Relaxed structures from a DFT study of these cases:
- Si on Ga's site with added H near the interface of Si3N4 on the polar faces of GaN
- Si on Ga's site near the interface of Si3N4 on the polar faces of GaN

They can include metastable forms and reference structures, such as a clean host or a free molecule. Learned potentials proposed many of the starting structures, and made any amorphous part.

A periodic cell (Ga74H21N146Si51, charge -1), relaxed in HSE06:
292
Lattice="11.4786 0 0 -0.4415 11.4701 0 -0.2932 -0.2245 23.9293" pbc="T T T"
H 7.26 10.276 0.024
N 10.169 1.222 0.426
N 0.038 6.629 0.517
N 9.184 4.404 0.674
N 6.993 1.959 0.799
N 3.837 2.71 0.83
N 0.762 3.565 0.826
N 6.135 4.975 0.759
N 2.167 8.854 0.842
N 10.543 9.633 0.778
N 4.304 11.081 0.769
N 1.688 0.424 0.859
N 3.057 5.775 0.88
N 8.301 7.354 0.915
N 5.27 8.073 0.9
N 7.422 10.393 1.012
Ga 8.741 2.49 1.248
Ga 10.137 7.832 1.319
Ga 9.238 10.969 1.319
Ga 6.533 0.266 1.445
Ga 0.402 1.677 1.356
Ga 5.693 3.165 1.408
Ga 10.951 4.876 1.414
Ga 4.755 6.256 1.419
Ga 1.778 7.025 1.367
Ga 0.838 10.178 1.402
Ga 3.377 0.897 1.454
Ga 2.581 4.08 1.464
Ga 7.85 5.559 1.458
Ga 3.92 9.333 1.493
Ga 7.003 8.607 1.573
N 0.355 1.741 3.334
N 8.798 2.498 3.264
N 10.969 4.837 3.344
N 10.107 7.84 3.283
N 9.228 10.923 3.308
N 6.535 0.189 3.397
N 3.475 0.942 3.404
N 5.655 3.257 3.367
N 2.569 3.996 3.405
N 7.88 5.555 3.387
N 4.813 6.311 3.388
N 1.682 7.084 3.363
N 3.914 9.358 3.412
N 0.805 10.113 3.382
N 7.013 8.6 3.481
Ga 1.679 0.449 3.986
Ga 10.094 1.231 3.988
Ga 7.015 1.991 3.959
Ga 3.901 2.729 4.029
Ga 0.801 3.507 3.999
Ga 9.212 4.256 3.98
Ga 6.105 5.025 4.021
Ga 3.02 5.799 3.982
Ga -0.067 6.609 4.006
Ga 8.376 7.334 4.011
Ga 2.129 8.857 4.023
Ga 10.523 9.618 3.973
Ga 7.458 10.426 4.011
Ga 5.232 8.075 4.061
Ga 4.347 11.153 4.057
N 7.008 1.983 5.932
N 9.218 4.261 5.934
N 1.672 0.437 5.962
N 10.103 1.187 5.956
N 3.902 2.74 5.981
N 0.802 3.527 5.958
N 6.131 5.047 5.965
N 3.002 5.809 5.951
N -0.171 6.683 6.007
N 8.493 7.378 6.003
N 5.256 8.085 5.996
N 2.144 8.87 5.972
N 10.499 9.482 5.991
N 7.458 10.408 5.962
N 4.346 11.154 6
Ga 6.559 0.209 6.606
Ga 3.443 0.957 6.625
Ga 0.378 1.729 6.63
Ga 8.767 2.469 6.587
Ga 5.679 3.243 6.596
Ga 2.575 4.02 6.608
Ga 10.962 4.787 6.602
Ga 7.906 5.538 6.575
Ga 4.78 6.297 6.605
Ga 1.709 7.1 6.603
Si 10.104 7.859 6.593
Ga 7.023 8.633 6.589
Ga 3.913 9.368 6.618
Ga 0.821 10.129 6.634
Ga 9.211 10.886 6.622
N 10.106 7.879 8.375
N 8.76 2.488 8.542
N 5.668 3.235 8.549
N 10.992 4.787 8.548
N 7.881 5.558 8.505
N 1.718 7.086 8.538
N 7.002 8.623 8.525
N 6.55 0.189 8.569
N 3.448 0.961 8.584
N 0.392 1.724 8.604
N 2.579 4.016 8.567
N 4.787 6.286 8.552
N 3.898 9.352 8.558
N 0.823 10.141 8.596
N 9.217 10.897 8.575
Ga 9.205 4.287 9.133
Ga -0.05 6.592 9.117
Ga 8.332 7.345 9.1
Ga 5.236 8.077 9.148
Ga 10.091 1.223 9.2
Ga 6.994 1.974 9.194
Ga 3.9 2.745 9.222
Ga 0.838 3.507 9.248
Ga 6.125 5.013 9.161
Ga 3.015 5.794 9.205
Ga 2.141 8.856 9.232
Ga 7.444 10.396 9.2
Ga 4.322 11.139 9.185
Ga 1.711 0.443 9.293
Ga 10.553 9.674 9.267
N -0.065 6.64 11.036
N 8.363 7.375 11.014
N 10.069 1.237 11.142
N 9.202 4.334 11.057
N 6.147 4.983 11.113
N 5.255 8.04 11.085
N 4.284 11.088 11.125
N 6.997 1.958 11.166
N 3.902 2.756 11.182
N 0.834 3.529 11.245
N 3.007 5.801 11.152
N 2.156 8.829 11.187
N 7.436 10.39 11.168
N 1.729 0.428 11.283
N 10.564 9.73 11.299
Ga 10.964 4.868 11.642
Ga 6.484 0.152 11.722
Ga 8.778 2.556 11.703
Ga 7.879 5.621 11.707
Ga 4.801 6.246 11.709
Ga 10.097 7.899 11.731
Ga 7.01 8.581 11.7
Ga 5.675 3.218 11.779
Ga 1.674 7.052 11.811
Ga 3.94 9.276 11.755
Ga 3.504 0.964 11.867
Ga 0.355 1.711 11.854
Ga 2.607 4.051 11.925
Ga 9.141 10.99 11.865
Ga 0.934 10.102 12.009
H 0.207 1.546 13.401
H 3.827 1.142 13.468
N 6.108 -0.005 13.556
N 8.946 2.947 13.557
N 10.801 5.197 13.582
N 8.092 5.77 13.626
N 5.018 6.086 13.607
N 9.996 7.809 13.628
N 6.986 8.261 13.592
N 1.398 7.127 13.739
N 2.951 4.272 13.806
N 4.062 8.663 13.752
N 5.576 3.129 13.876
N 9.016 0.009 13.968
H -0.009 4.534 13.998
N 1.581 9.806 13.974
H 6.545 3.373 14.103
Si 9.16 4.568 14.074
Si 8.403 7.407 14.148
H 4.269 9.597 14.133
Si 5.499 7.593 14.194
Si -0.219 6.83 14.262
Si 4.555 4.635 14.36
H 0.453 2.657 14.457
Si 2.386 8.328 14.485
H 9.316 10.979 14.503
Si 5.572 1.325 14.565
Si 6.954 11.19 14.636
Si 8.827 1.716 14.724
N 0.557 3.394 15.158
N 7.239 1.381 15.289
Si 2.179 3.903 15.273
Si 0.905 10.59 15.259
N 1.524 0.798 15.509
N 9.212 4.326 15.742
N 10.681 10.64 15.679
N 3.368 2.732 15.85
N 4.65 0.45 15.907
N 10.101 1.835 15.915
N 5.698 7.638 15.906
N 8.47 7.852 15.856
N 6.584 10.169 15.93
N -0.389 6.78 16.012
N 4.703 4.822 16.092
Si 10.618 3.457 16.169
N 2.807 8.029 16.176
Si -0.098 0.8 16.277
Si 3.022 1.17 16.282
H 9.057 5.114 16.353
N 1.95 5.246 16.407
Si 7.038 8.583 16.435
Si 9.808 7.578 16.895
Si 4.381 7.919 16.901
N 1.295 10.025 16.901
Si 5.269 10.858 16.917
Si 4.534 3.331 16.981
H 6.402 2.031 17.051
Si 3.446 5.385 17.205
Si 0.493 5.745 17.151
Si -0.357 10.195 17.299
N 4.249 9.566 17.525
N 11.069 4.21 17.61
Si 2.515 9.154 17.597
N 5.686 2.341 17.713
H 6.815 6.046 17.837
N 2.589 1.35 17.926
N 10.307 8.909 17.933
N -0.141 0.31 17.999
N 9.404 6.428 18.088
N 4.068 6.689 18.101
N 7.088 8.762 18.149
N 6.845 0.113 18.171
N 3.503 3.995 18.203
H 2.042 0.61 18.338
N 0.606 6.742 18.581
H 8.744 2.14 18.662
Si 7.933 5.988 18.793
Si 2.679 2.721 18.937
Si 7.369 10.355 18.873
Si 10.064 3.886 19.045
Si 5.903 1.271 19.147
N 9.652 2.205 19.111
N 8.358 4.423 19.334
N 2.114 8.838 19.329
Si 10.368 0.682 19.413
Si 10.572 6.51 19.373
N 8.979 10.669 19.489
Si 10.109 9.294 19.632
Si 6.505 8.119 19.714
Si 4.281 6.269 19.819
N 4.981 -0.074 19.947
Si 1.607 7.257 19.929
N 1.307 3.025 19.96
N 3.823 2.283 20.115
N 10.935 4.973 20.069
N 5.43 4.896 20.171
N 7.5 6.853 20.243
N 2.568 5.853 20.262
N 9.896 7.771 20.312
N 4.899 7.918 20.265
N 6.641 9.748 20.31
N 6.402 2.475 20.356
Si 7.113 4.041 20.433
N 2.143 0.312 20.497
Si 1.13 4.65 20.606
N -0.023 9.885 20.578
Si 1.723 10.056 20.568
Si 3.776 0.722 20.796
Si 4.9 3.356 20.753
Si 4.786 9.735 20.794
Si 1.134 1.595 21.045
N 10.995 0.93 21.121
H -0.378 10.7 21.091
N 0.699 7.353 21.53
Si 8.694 7.366 21.464
H 0.155 8.213 21.485
N 3.144 9.882 21.658
Si 7.263 10.089 21.909
N 8.372 0.273 22.14
N 7.366 4.297 22.167
N 0.777 4.82 22.311
N 9.548 6.019 22.348
N 8.197 8.736 22.311
N 4.52 3.623 22.408
N 5.532 10.142 22.391
H 7.575 0.814 22.489
N 4.075 0.93 22.469
Si 9.816 1.245 22.501
N 1.677 2.295 22.528
N 10.124 3.026 22.512
H 5.49 6.103 22.556
Si -0.163 6.227 22.632
Si 8.972 4.389 22.832
Si 5.79 4.709 22.94
Si 3.428 2.397 23.041
Si 0.379 3.345 23.036
Si 4.055 10.82 22.952
H 10.195 9.411 23.687
H 7.94 7.288 23.837
H 5.023 7.903 23.812
H 1.923 8.633 23.751

A periodic cell (Ga74H21N146Si51, net moment 1 μB), relaxed in HSE06:
292
Lattice="11.4786 0 0 -0.4415 11.4701 0 -0.2932 -0.2245 23.9293" pbc="T T T"
H 7.258 10.28 0.031
N 10.163 1.227 0.441
N 0.032 6.629 0.53
N 9.183 4.406 0.685
N 6.992 1.963 0.814
N 3.836 2.713 0.836
N 0.759 3.568 0.834
N 6.131 4.979 0.765
N 2.163 8.856 0.85
N 10.539 9.636 0.786
N 4.302 11.085 0.775
N 1.683 0.428 0.872
N 3.052 5.778 0.894
N 8.299 7.355 0.924
N 5.267 8.077 0.907
N 7.419 10.396 1.019
Ga 8.74 2.495 1.249
Ga 10.133 7.835 1.322
Ga 9.234 10.971 1.322
Ga 6.529 0.267 1.445
Ga 0.399 1.681 1.36
Ga 5.689 3.17 1.408
Ga 10.95 4.878 1.416
Ga 4.753 6.259 1.419
Ga 1.774 7.028 1.371
Ga 0.835 10.18 1.405
Ga 3.376 0.9 1.455
Ga 2.579 4.08 1.466
Ga 7.845 5.561 1.461
Ga 3.917 9.337 1.495
Ga 7.001 8.61 1.576
N 0.351 1.744 3.341
N 8.797 2.499 3.27
N 10.966 4.841 3.349
N 10.103 7.842 3.29
N 9.225 10.925 3.314
N 6.532 0.19 3.401
N 3.473 0.944 3.408
N 5.652 3.26 3.371
N 2.566 3.997 3.41
N 7.878 5.556 3.392
N 4.811 6.314 3.392
N 1.678 7.087 3.37
N 3.911 9.36 3.417
N 0.802 10.115 3.388
N 7.012 8.602 3.486
Ga 1.677 0.452 3.985
Ga 10.091 1.232 3.992
Ga 7.011 1.993 3.955
Ga 3.899 2.731 4.029
Ga 0.799 3.51 3.999
Ga 9.209 4.258 3.979
Ga 6.1 5.028 4.021
Ga 3.018 5.801 3.979
Ga -0.07 6.612 4.01
Ga 8.372 7.335 4.013
Ga 2.126 8.86 4.025
Ga 10.521 9.62 3.973
Ga 7.454 10.428 4.011
Ga 5.229 8.077 4.061
Ga 4.343 11.156 4.058
N 7.005 1.985 5.93
N 9.214 4.263 5.934
N 1.667 0.439 5.964
N 10.098 1.189 5.959
N 3.897 2.742 5.982
N 0.796 3.53 5.958
N 6.127 5.049 5.965
N 2.997 5.812 5.95
N -0.177 6.687 6.01
N 8.49 7.38 6.006
N 5.253 8.087 5.997
N 2.139 8.873 5.973
N 10.493 9.486 5.992
N 7.454 10.411 5.963
N 4.341 11.156 6.001
Ga 6.554 0.211 6.605
Ga 3.439 0.958 6.624
Ga 0.375 1.732 6.629
Ga 8.762 2.471 6.587
Ga 5.674 3.244 6.594
Ga 2.572 4.023 6.607
Ga 10.957 4.789 6.602
Ga 7.9 5.54 6.574
Ga 4.775 6.299 6.605
Ga 1.706 7.102 6.604
Si 10.099 7.864 6.596
Ga 7.018 8.635 6.589
Ga 3.909 9.369 6.618
Ga 0.816 10.13 6.633
Ga 9.206 10.888 6.623
N 10.103 7.885 8.378
N 8.757 2.489 8.539
N 5.664 3.235 8.545
N 10.987 4.788 8.544
N 7.877 5.559 8.501
N 4.783 6.286 8.549
N 1.713 7.087 8.536
N 6.998 8.624 8.523
N 6.546 0.191 8.565
N 3.443 0.961 8.579
N 0.386 1.725 8.599
N 2.575 4.016 8.562
N 3.894 9.352 8.555
N 0.815 10.14 8.593
N 9.212 10.898 8.574
Ga 9.201 4.288 9.133
Ga -0.053 6.591 9.117
Ga 8.327 7.346 9.1
Ga 5.231 8.076 9.147
Ga 10.086 1.224 9.199
Ga 6.989 1.976 9.193
Ga 3.895 2.746 9.22
Ga 0.834 3.509 9.247
Ga 6.12 5.012 9.161
Ga 3.012 5.794 9.205
Ga 2.138 8.856 9.23
Ga 7.437 10.397 9.2
Ga 4.318 11.139 9.184
Ga 1.706 0.442 9.288
Ga 10.548 9.679 9.27
N -0.071 6.642 11.033
N 8.358 7.377 11.01
N 10.063 1.238 11.138
N 9.198 4.335 11.053
N 6.142 4.982 11.11
N 3.002 5.802 11.148
N 5.25 8.04 11.081
N 4.279 11.087 11.12
N 6.992 1.959 11.16
N 3.896 2.755 11.176
N 0.828 3.53 11.239
N 2.15 8.829 11.181
N 7.428 10.391 11.165
N 1.716 0.424 11.266
N 10.554 9.73 11.295
Ga 10.96 4.869 11.645
Ga 6.475 0.156 11.724
Ga 8.773 2.559 11.702
Ga 7.874 5.621 11.708
Ga 4.797 6.246 11.711
Ga 10.091 7.897 11.735
Ga 7.003 8.58 11.7
Ga 0.351 1.711 11.849
Ga 5.666 3.215 11.78
Ga 1.669 7.052 11.811
Ga 3.935 9.276 11.755
Ga 3.49 0.96 11.867
Ga 2.605 4.051 11.927
Ga 9.129 10.995 11.866
Ga 0.93 10.101 12.007
H 0.21 1.535 13.394
H 3.749 1.114 13.453
N 6.107 0.011 13.557
N 8.947 2.947 13.552
N 10.799 5.197 13.579
N 8.09 5.771 13.623
N 5.017 6.087 13.605
N 9.993 7.812 13.627
N 6.983 8.264 13.589
N 1.394 7.128 13.735
N 4.058 8.668 13.745
N 2.949 4.274 13.804
N 5.575 3.126 13.877
N 9.023 0 13.95
H -0.012 4.534 14
N 1.568 9.808 13.963
H 6.545 3.378 14.096
Si 9.158 4.569 14.074
H 4.264 9.6 14.131
Si 8.399 7.408 14.15
Si 5.495 7.596 14.194
Si -0.222 6.832 14.264
Si 4.552 4.638 14.364
H 0.454 2.657 14.462
Si 2.381 8.331 14.482
H 9.321 10.974 14.496
Si 5.604 1.335 14.589
Si 6.96 11.184 14.63
Si 8.84 1.716 14.719
N 0.556 3.399 15.157
N 7.259 1.377 15.292
Si 2.177 3.908 15.274
Si 0.901 10.594 15.256
N 1.526 0.8 15.51
N 9.21 4.326 15.74
N 10.677 10.645 15.677
N 4.659 0.463 15.907
N 10.106 1.837 15.91
N 3.368 2.739 15.85
N 5.694 7.643 15.904
N 8.467 7.852 15.855
N 6.587 10.171 15.928
N -0.393 6.781 16.012
N 4.701 4.827 16.094
Si 10.617 3.46 16.171
N 2.805 8.035 16.171
Si -0.094 0.803 16.281
Si 3.025 1.176 16.282
H 9.049 5.111 16.354
N 1.948 5.251 16.406
Si 7.036 8.584 16.438
Si 9.804 7.578 16.897
Si 4.377 7.923 16.9
N 1.289 10.023 16.896
Si 5.272 10.862 16.919
Si 4.532 3.336 16.986
H 6.41 2.045 17.066
Si 3.443 5.39 17.207
Si 0.491 5.748 17.154
Si -0.362 10.195 17.297
N 4.245 9.572 17.521
N 11.067 4.213 17.613
Si 2.512 9.159 17.596
N 5.685 2.349 17.72
H 6.811 6.047 17.845
N 2.592 1.352 17.927
N 10.302 8.911 17.934
N -0.142 0.311 18.001
N 9.4 6.429 18.09
N 4.064 6.695 18.101
N 6.843 0.116 18.174
N 3.499 4 18.206
N 7.084 8.765 18.152
H 2.05 0.611 18.34
N 0.602 6.746 18.584
H 8.741 2.142 18.676
Si 7.931 5.989 18.799
Si 2.678 2.724 18.941
Si 7.368 10.358 18.876
N 9.653 2.207 19.117
Si 10.063 3.888 19.05
Si 5.901 1.274 19.153
N 8.358 4.425 19.342
N 2.112 8.842 19.33
Si 10.367 0.683 19.416
Si 10.569 6.512 19.375
N 8.978 10.671 19.494
Si 10.108 9.295 19.634
Si 6.503 8.121 19.716
Si 4.277 6.273 19.822
Si 1.605 7.262 19.932
N 4.98 -0.073 19.953
N 1.306 3.027 19.967
N 3.821 2.286 20.12
N 10.934 4.976 20.075
N 5.428 4.9 20.179
N 7.499 6.857 20.248
N 2.565 5.857 20.267
N 9.895 7.773 20.316
N 4.897 7.921 20.268
N 6.641 9.75 20.315
N 6.4 2.477 20.364
Si 7.111 4.043 20.438
N 2.141 0.316 20.503
Si 1.129 4.654 20.61
N -0.025 9.887 20.581
Si 1.72 10.059 20.571
Si 3.775 0.725 20.8
Si 4.899 3.359 20.758
Si 4.784 9.735 20.799
N 10.992 0.933 21.132
Si 1.133 1.598 21.051
H -0.382 10.7 21.097
N 0.697 7.358 21.541
Si 8.692 7.37 21.468
H 0.152 8.217 21.494
N 3.141 9.883 21.664
Si 7.262 10.088 21.914
N 8.371 0.274 22.149
N 7.364 4.299 22.175
N 0.776 4.824 22.318
N 8.197 8.737 22.322
N 4.518 3.626 22.415
N 9.545 6.023 22.358
N 5.531 10.142 22.399
H 7.57 0.82 22.481
N 4.073 0.932 22.475
Si 9.811 1.25 22.501
N 1.674 2.296 22.538
N 10.121 3.028 22.524
H 5.487 6.111 22.566
Si -0.166 6.229 22.635
Si 8.97 4.393 22.837
Si 5.787 4.715 22.942
Si 3.426 2.4 23.044
Si 0.378 3.348 23.04
Si 4.053 10.822 22.953
H 10.188 9.411 23.696
H 7.94 7.29 23.845
H 5.021 7.909 23.819
H 1.919 8.635 23.758

A periodic cell (Ga74H22N146Si51), relaxed in r2SCAN:
293
Lattice="11.4786 0 0 -0.4415 11.4701 0 -0.2932 -0.2245 23.9293" pbc="T T T"
H 7.229 10.261 0.029
N 10.162 1.233 0.441
N 0.039 6.625 0.536
N 9.183 4.406 0.691
N 1.689 0.43 0.838
N 6.994 1.965 0.799
N 3.842 2.712 0.844
N 0.767 3.564 0.836
N 6.14 4.98 0.775
N 2.175 8.854 0.833
N 10.543 9.638 0.768
N 4.304 11.091 0.78
N 3.065 5.775 0.863
N 8.304 7.352 0.921
N 5.282 8.074 0.905
N 7.415 10.392 1.013
Ga 8.739 2.499 1.251
Ga 10.137 7.838 1.315
Ga 9.229 10.972 1.301
Ga 6.532 0.27 1.444
Ga 0.407 1.675 1.359
Ga 5.695 3.171 1.415
Ga 10.954 4.869 1.414
Ga 4.757 6.26 1.423
Ga 1.789 7.025 1.363
Ga 0.844 10.181 1.384
Ga 3.373 0.899 1.46
Ga 2.588 4.086 1.468
Ga 7.852 5.566 1.477
Ga 3.931 9.335 1.486
Ga 7.014 8.604 1.587
N 0.36 1.737 3.337
N 8.796 2.504 3.268
N 10.969 4.823 3.333
N 1.69 7.084 3.35
N 10.118 7.845 3.27
N 9.217 10.943 3.28
N 6.534 0.197 3.397
N 3.471 0.946 3.411
N 5.658 3.266 3.376
N 2.573 4.004 3.41
N 7.89 5.569 3.405
N 4.817 6.317 3.393
N 3.931 9.361 3.401
N 0.81 10.116 3.36
N 7.034 8.6 3.494
Ga 10.514 9.638 3.94
Ga 1.678 0.439 4
Ga 10.094 1.236 3.985
Ga 7.013 1.996 3.96
Ga 3.902 2.734 4.033
Ga 0.807 3.505 3.996
Ga 9.213 4.263 3.983
Ga 6.111 5.038 4.03
Ga 3.023 5.809 3.995
Ga -0.063 6.598 3.987
Ga 2.139 8.861 4.002
Ga 7.457 10.432 4.007
Ga 8.41 7.348 4.062
Ga 5.247 8.081 4.065
Ga 4.346 11.157 4.055
N 7.003 1.99 5.93
N 9.207 4.259 5.932
N -0.165 6.591 5.937
N 2.192 8.88 5.927
N 10.435 9.58 5.898
N 1.667 0.419 5.971
N 10.092 1.212 5.951
N 3.9 2.746 5.983
N 0.805 3.51 5.953
N 6.144 5.062 5.971
N 3.002 5.822 5.958
N 8.569 7.407 6.036
N 5.284 8.09 5.998
N 7.438 10.425 5.957
N 4.343 11.166 5.997
Ga 6.549 0.215 6.601
Ga 3.429 0.955 6.621
Ga 0.381 1.718 6.625
Ga 8.758 2.483 6.586
Ga 5.679 3.257 6.591
Ga 2.574 4.033 6.603
Ga 10.961 4.775 6.581
Ga 7.933 5.587 6.57
Ga 4.78 6.307 6.602
Ga 1.668 7.131 6.605
Ga 7.072 8.623 6.583
Ga 3.929 9.369 6.601
Ga 0.791 10.064 6.636
Ga 9.193 10.908 6.598
Si 10.323 7.941 6.67
H 0.263 8.358 7.238
N 8.756 2.491 8.538
N 5.663 3.235 8.542
N 10.985 4.795 8.533
N 7.87 5.555 8.502
N 4.786 6.286 8.549
N 10.034 7.879 8.468
N 6.983 8.63 8.522
N 3.885 9.356 8.544
N 6.542 0.194 8.562
N 3.441 0.967 8.578
N 0.383 1.734 8.598
N 2.575 4.014 8.56
N 1.727 7.068 8.555
N 0.815 10.176 8.623
N 9.211 10.902 8.56
Ga 9.201 4.296 9.127
Ga -0.06 6.605 9.125
Ga 8.297 7.342 9.116
Ga 5.222 8.083 9.137
Ga 10.085 1.223 9.193
Ga 6.988 1.978 9.189
Ga 3.895 2.747 9.215
Ga 0.829 3.518 9.239
Ga 6.121 5.012 9.154
Ga 3.016 5.79 9.206
Ga 2.126 8.858 9.219
Ga 7.437 10.397 9.187
Ga 4.31 11.139 9.174
Ga 1.704 0.456 9.296
Ga 10.543 9.677 9.274
N 9.194 4.339 11.049
N -0.074 6.643 11.042
N 8.34 7.376 11.029
N 10.06 1.24 11.133
N 6.138 4.984 11.107
N 5.241 8.046 11.075
N 4.271 11.093 11.112
N 6.989 1.96 11.156
N 3.893 2.757 11.172
N 0.822 3.532 11.238
N 3.002 5.799 11.151
N 2.143 8.833 11.179
N 7.425 10.393 11.154
N 1.715 0.437 11.283
N 10.546 9.736 11.304
Ga 10.955 4.872 11.647
Ga 6.472 0.154 11.713
Ga 8.77 2.562 11.696
Ga 7.866 5.621 11.714
Ga 4.794 6.251 11.706
Ga 10.082 7.897 11.733
Ga 6.993 8.586 11.701
Ga 5.665 3.218 11.776
Ga 1.669 7.051 11.808
Ga 3.928 9.281 11.75
Ga 3.491 0.967 11.869
Ga 0.344 1.718 11.858
Ga 2.6 4.051 11.926
Ga 9.122 10.998 11.864
Ga 0.926 10.104 12.004
H 0.19 1.531 13.395
N 6.101 -0.017 13.544
H 3.789 1.126 13.451
N 8.943 2.948 13.548
N 10.791 5.2 13.58
N 8.08 5.774 13.629
N 5.011 6.098 13.602
N 9.993 7.82 13.628
N 6.981 8.279 13.591
N 1.397 7.123 13.733
N 4.056 8.677 13.742
N 2.95 4.269 13.8
N 9.024 -0.013 13.93
N 5.578 3.131 13.863
H -0.015 4.536 13.997
N 1.563 9.81 13.957
H 6.55 3.377 14.088
Si 9.148 4.57 14.078
Si 8.397 7.417 14.148
H 4.261 9.614 14.124
Si 5.493 7.606 14.194
Si -0.221 6.835 14.263
H 0.443 2.659 14.449
Si 4.556 4.644 14.355
Si 2.38 8.331 14.478
H 9.322 10.961 14.479
Si 5.588 1.318 14.566
Si 6.957 11.166 14.616
Si 8.831 1.709 14.707
N 0.548 3.397 15.15
N 7.25 1.366 15.271
Si 2.173 3.899 15.267
Si 0.892 10.593 15.251
N 1.518 0.801 15.504
N 9.201 4.325 15.745
N 10.667 10.639 15.677
N 3.365 2.73 15.849
N 4.652 0.448 15.902
N 10.092 1.831 15.907
N 5.692 7.642 15.905
N 8.467 7.853 15.856
N 6.589 10.167 15.927
N -0.389 6.784 16.013
N 4.71 4.824 16.086
Si 10.61 3.455 16.172
N 2.802 8.036 16.168
Si -0.107 0.8 16.279
Si 3.018 1.168 16.279
H 9.039 5.114 16.357
N 1.953 5.248 16.397
Si 7.037 8.581 16.443
Si 9.804 7.579 16.897
Si 4.373 7.92 16.9
N 1.287 10.023 16.894
Si 5.27 10.857 16.918
Si 4.538 3.332 16.98
H 6.421 2.049 17.061
Si 3.448 5.385 17.202
Si 0.5 5.746 17.151
Si -0.365 10.192 17.298
N 4.247 9.569 17.53
N 11.071 4.203 17.612
Si 2.509 9.161 17.601
N 5.696 2.351 17.718
H 6.81 6.04 17.841
N 2.594 1.342 17.929
N 10.302 8.91 17.94
N -0.146 0.311 18.003
N 9.397 6.429 18.089
N 4.064 6.69 18.101
N 6.855 0.113 18.172
N 3.497 3.993 18.198
N 7.087 8.76 18.155
H 2.05 0.601 18.343
N 0.606 6.741 18.587
H 8.742 2.132 18.653
Si 7.927 5.984 18.797
Si 2.672 2.723 18.936
Si 7.373 10.353 18.882
N 9.642 2.198 19.122
Si 10.061 3.879 19.052
Si 5.917 1.268 19.152
N 8.355 4.419 19.338
N 2.108 8.843 19.336
Si 10.363 0.679 19.42
Si 10.567 6.505 19.372
N 8.98 10.665 19.506
Si 10.111 9.289 19.645
Si 6.503 8.118 19.722
Si 4.278 6.269 19.826
Si 1.607 7.261 19.94
N 4.979 -0.071 19.953
N 1.297 3.019 19.963
N 3.811 2.296 20.126
N 10.929 4.97 20.076
N 5.429 4.896 20.17
N 2.566 5.852 20.27
N 7.5 6.854 20.25
N 9.901 7.764 20.319
N 4.895 7.917 20.274
N 6.641 9.748 20.32
N 6.401 2.467 20.37
Si 7.116 4.032 20.44
N 2.144 0.313 20.51
Si 1.126 4.645 20.61
N -0.027 9.883 20.599
Si 1.72 10.057 20.585
Si 3.777 0.735 20.798
Si 4.897 3.362 20.76
Si 4.782 9.73 20.806
N 10.99 0.932 21.136
Si 1.132 1.592 21.055
H -0.386 10.697 21.115
Si 8.696 7.367 21.473
H 0.166 8.226 21.521
N 0.708 7.362 21.561
N 3.139 9.871 21.678
Si 7.262 10.091 21.919
N 8.365 0.282 22.149
N 7.365 4.297 22.179
N 0.778 4.823 22.32
N 8.207 8.742 22.322
N 4.522 3.632 22.421
N 9.55 6.022 22.364
N 5.531 10.142 22.407
H 7.564 0.821 22.503
N 4.08 0.934 22.475
Si 9.805 1.257 22.5
N 1.678 2.295 22.538
N 10.122 3.032 22.523
H 5.498 6.116 22.576
Si -0.158 6.231 22.646
Si 8.97 4.394 22.841
Si 0.385 3.347 23.044
Si 5.791 4.718 22.953
Si 4.052 10.823 22.96
Si 3.432 2.401 23.051
H 1.937 8.628 23.74
H 10.185 9.408 23.675
H 7.933 7.28 23.841
H 5.044 7.902 23.815
